Simulation summary

a-In-Zn-O (cation ratio In:Zn = 1:5), Zn atom (bonded to 4 O; 3.42 Å from the defect) at interstitial H (charge -1; as H on metal; nearest metals Zn at 1.7 Å, In at 1.9 Å, In at 2.8 Å, Zn at 2.8 Å and Zn at 2.9 Å) / r2SCAN (remark: such values missed their lab check; a learned potential made the glass; usually not the lowest form at this charge) / C_Q (e²qQ/h) of ⁶⁷Zn: -25.3 MHz / electric field gradient asymmetry parameter: 0.68
non-crystalline In–Ga–Zn oxide with [In]:[Ga]:[Zn] = 2:3:1, Zn atom (bonded to 5 O at 2.02 to 2.33 Å), quenched structure 6, no defects / LAK on r2SCAN geometries (remark: such values missed their lab check; a learned potential made the glass) / C_Q (e²qQ/h) of ⁶⁷Zn: 15.7 MHz
non-crystalline In–Ga–Zn oxide with [In]:[Ga]:[Zn] = 1:1:2, Zn atom (bonded to 4 O; 3.63 Å from the defect) at an O vacancy (charge +2; the missing O was bonded to 2 In, 1 Ga and 1 Zn; nearest metals In at 2.3 Å, Zn at 2.5 Å, Ga at 2.8 Å, In at 2.8 Å and Ga at 3.0 Å) / LAK on r2SCAN geometries (remark: such values missed their lab check; a learned potential made the glass) / C_Q (e²qQ/h) of ⁶⁷Zn: -16.9 MHz
non-crystalline In–Ga–Zn oxide with [In]:[Ga]:[Zn] = 1:3:6, Zn atom (bonded to 4 O; 2.84 Å from the defect) at an O vacancy (charge +2; the missing O was bonded to 1 Ga and 3 Zn; nearest metals Zn at 2.0 Å, Zn at 2.5 Å, Zn at 2.8 Å, Zn at 2.8 Å and Ga at 3.0 Å) / r2SCAN (remark: such values missed their lab check; a learned potential made the glass; includes a lasting rearrangement of the glass) / C_Q (e²qQ/h) of ⁶⁷Zn: -13.3 MHz / electric field gradient asymmetry parameter: 0.39
a-In-Zn-O (cation ratio In:Zn = 1:2), Zn atom (bonded to 4 O; 2.52 Å from the defect) at interstitial H (charge -1; as a hydroxyl; nearest metals Zn at 2.3 Å, Zn at 2.5 Å, In at 2.6 Å, In at 2.6 Å and In at 2.8 Å) / HSE06 on r2SCAN geometries (remark: such values missed their lab check; a learned potential made the glass; it may ionize in a larger cell; metals trap two of the electrons, and in HSE06 such forms are almost never as stable as charge +1; includes a lasting rearrangement of the glass) / C_Q (e²qQ/h) of ⁶⁷Zn: -19.8 MHz
non-crystalline In–Ga–Zn oxide with [In]:[Ga]:[Zn] = 1:1:4, Zn atom (bonded to 4 O; 2.85 Å from the defect) at an O vacancy (charge 0; the missing O was bonded to 1 In and 2 Zn; nearest metals Zn at 1.6 Å, Zn at 1.7 Å, In at 1.8 Å, Zn at 2.8 Å and In at 3.0 Å) / r2SCAN (remark: such values missed their lab check; a learned potential made the glass) / C_Q (e²qQ/h) of ⁶⁷Zn: -15.2 MHz / electric field gradient asymmetry parameter: 0.60
amorphous In-Ga-Zn oxide (In:Ga:Zn = 5:1:6), Zn atom (bonded to 3 O; to 4 O without the defect; 2.69 Å from the defect) at an O vacancy (charge 0; the missing O was bonded to 2 In and 2 Zn; nearest metals In at 1.7 Å, Zn at 1.7 Å, In at 2.4 Å, Zn at 2.7 Å and Zn at 3.1 Å) / r2SCAN (remark: such values missed their lab check; a learned potential made the glass) / C_Q (e²qQ/h) of ⁶⁷Zn: 46.4 MHz / electric field gradient asymmetry parameter: 0.31
amorphous Ga-Zn oxide (Ga:Zn = 1:5), Zn atom (bonded to 4 O; 3.95 Å from the defect) at interstitial H (charge -1; as a hydroxyl; nearest metals Zn at 2.2 Å, Zn at 2.3 Å, Zn at 2.3 Å, Zn at 2.4 Å and Zn at 2.5 Å) / LAK on r2SCAN geometries (remark: such values missed their lab check; a learned potential made the glass; it may ionize in a larger cell; metals trap two of the electrons, and in HSE06 such forms are almost never as stable as charge +1) / C_Q (e²qQ/h) of ⁶⁷Zn: 21.6 MHz
a-Ga-Zn-O (cation ratio Ga:Zn = 1:2), Zn atom (bonded to 4 O; 3.00 Å from the defect) at interstitial H (charge -1; as H on metal; nearest metals Zn at 1.6 Å, Zn at 2.0 Å, Zn at 2.7 Å, Zn at 2.9 Å and Zn at 3.0 Å) / HSE06 on r2SCAN geometries (remark: such values missed their lab check; a learned potential made the glass; usually not the lowest form at this charge; includes a lasting rearrangement of the glass) / C_Q (e²qQ/h) of ⁶⁷Zn: 39.1 MHz
a-In-Zn-O (cation ratio In:Zn = 2:1), Zn atom (bonded to 4 O; 3.57 Å from the defect) at interstitial H (charge -1; as a hydroxyl; nearest metals Zn at 2.4 Å, Zn at 2.5 Å, Zn at 2.5 Å, Zn at 2.6 Å and In at 3.0 Å) / r2SCAN (remark: such values missed their lab check; a learned potential made the glass; it may ionize in a larger cell; metals trap two of the electrons, and in HSE06 such forms are almost never as stable as charge +1) / C_Q (e²qQ/h) of ⁶⁷Zn: 22.4 MHz / electric field gradient asymmetry parameter: 0.56
a-InGaZnO4 at a low density of 5.24 g/cm³, Zn atom (bonded to 4 O; 3.74 Å from the defect) at an O vacancy with one H 2.3 Å away (charge +1; as H on metal; the missing O was bonded to 1 In, 1 Ga and 1 Zn; the metals nearest to the vacant site are In at 2.1 Å, Zn at 2.4 Å, Ga at 3.3 Å, In at 3.5 Å and Zn at 3.7 Å) / r2SCAN (remark: such values missed their lab check; a learned potential made the glass; includes a lasting rearrangement of the glass; the sign means little, as η is near 1) / C_Q (e²qQ/h) of ⁶⁷Zn: 18.0 MHz / electric field gradient asymmetry parameter: 0.98
amorphous In-Ga-Zn oxide (In:Ga:Zn = 5:1:3), Zn atom (bonded to 4 O; 3.45 Å from the defect) at an O vacancy (charge 0; the missing O was bonded to 1 In, 1 Ga and 1 Zn; nearest metals Ga at 1.4 Å, Zn at 1.6 Å, In at 2.1 Å, Zn at 3.3 Å and Zn at 3.4 Å) / r2SCAN (remark: such values missed their lab check; a learned potential made the glass) / C_Q (e²qQ/h) of ⁶⁷Zn: -20.3 MHz / electric field gradient asymmetry parameter: 0.62
a-Ga-Zn-O (cation ratio Ga:Zn = 5:1), Zn atom (neighbours O at 1.99, 1.99, 2.01 and 2.48 Å; H at 1.71 Å; nearest metal Ga at 2.82 Å; 1.71 Å from the defect) at interstitial H (charge -1; as H on metal; nearest metals Zn at 1.7 Å, Ga at 1.7 Å, Zn at 2.5 Å, Ga at 2.9 Å and Ga at 3.1 Å) / HSE06 on r2SCAN geometries (remark: such values missed their lab check; a learned potential made the glass; usually not the lowest form at this charge) / C_Q (e²qQ/h) of ⁶⁷Zn: 19.3 MHz / electric field gradient asymmetry parameter: 0.54
a-Ga-Zn-O (cation ratio Ga:Zn = 2:1), Zn atom (bonded to 4 O; 3.96 Å from the defect) at an O vacancy holding two H (charge +2; as one H on metal and a hydroxyl; the missing O was bonded to 2 Ga and 1 Zn; nearest metals Ga at 1.8 Å, Ga at 1.9 Å, Zn at 3.2 Å, Ga at 3.4 Å and Ga at 3.5 Å) / LAK on r2SCAN geometries (remark: such values missed their lab check; a learned potential made the glass) / C_Q (e²qQ/h) of ⁶⁷Zn: -15.8 MHz
a-In-Zn-O (cation ratio In:Zn = 1:3), Zn atom (bonded to 4 O at 1.96 to 2.09 Å), quenched structure 5, no defects / r2SCAN with semicore states (remark: such values missed their lab check; a learned potential made the glass) / C_Q (e²qQ/h) of ⁶⁷Zn: 19.0 MHz
a-Ga-Zn-O (cation ratio Ga:Zn = 1:1), Zn atom (bonded to 4 O; 3.28 Å from the defect) at interstitial H (charge -1; as a hydroxyl; nearest metals Ga at 2.4 Å, Zn at 2.5 Å, Zn at 2.5 Å, Ga at 2.8 Å and Ga at 3.0 Å) / HSE06 on r2SCAN geometries (remark: such values missed their lab check; a learned potential made the glass; metals trap two of the electrons) / C_Q (e²qQ/h) of ⁶⁷Zn: 33.8 MHz
non-crystalline In–Ga–Zn oxide with [In]:[Ga]:[Zn] = 2:1:3, Zn atom (bonded to 4 O; 3.00 Å from the defect) at interstitial H (charge -1; as H on metal; nearest metals Zn at 1.6 Å, Zn at 1.7 Å, Zn at 2.8 Å, Zn at 2.8 Å and Ga at 3.0 Å) / LAK on r2SCAN geometries (remark: such values missed their lab check; a learned potential made the glass; usually not the lowest form at this charge) / C_Q (e²qQ/h) of ⁶⁷Zn: -18.7 MHz
non-crystalline In–Ga–Zn oxide with [In]:[Ga]:[Zn] = 4:1:1, Zn atom (bonded to 4 O at 1.84 to 2.05 Å), quenched structure 6, no defects / LAK on r2SCAN geometries (remark: such values missed their lab check; a learned potential made the glass) / C_Q (e²qQ/h) of ⁶⁷Zn: -28.6 MHz
a-In-Zn-O (cation ratio In:Zn = 5:1), Zn atom (bonded to 4 O; 2.75 Å from the defect) at an O vacancy holding one H (charge -1; as H on metal; the missing O was bonded to 3 In; nearest metals In at 1.7 Å, In at 2.0 Å, In at 2.3 Å, In at 2.9 Å and Zn at 3.4 Å) / HSE06 on r2SCAN geometries (remark: such values missed their lab check; a learned potential made the glass; the structure isn't a minimum in HSE06; it may ionize in a larger cell; metals trap two of the electrons, and in HSE06 such forms are almost never as stable as charge +1) / C_Q (e²qQ/h) of ⁶⁷Zn: -19.0 MHz